| Formula | Symmetry | Method | Result |
|---|---|---|---|
| BaYGe2 | P2_1/c | r²SCAN | density ρ 5.46 g/cm^3 |
| palmierite-type Ba3Nb2O8 | - | r²SCAN | density ρ 5.32 g/cm^3; E_compound − E_competing phases 24 meV/atom; cohesion energy 6.35 eV atom⁻¹ |
| Fe10V9O30 | P1 | r2SCAN+U | formation energy per atom -2.06 eV atom⁻¹ |
| CoPdZn2 | Fm-3m | GGA-PBEsol | bulk modulus B0 177 GPa |
| Ag2BiGeO5 | P2_1/c | r2SCAN+rVV10 | volume per atom 16.4 A^3/atom |
| Cr2Zn | I4/mmm | r²SCAN | density ρ 6.86 g/cm^3; cohesion energy 2.79 eV atom⁻¹ |
| Lu2ZnO4 | Cmc2_1 | r²SCAN | magnetization M 0.00 μB/atom |
| Mn4NiSi5 | P2_12_12_1 | r²SCAN | max. atomic moment 2.22 Bohr magnetons; saturation magnetization 0.00 T; magnitude of the spin polarization at the Fermi level 0.00 %; energy gain of the FM state over the most stable alternative spin configuration -12 meV per magnetic atom |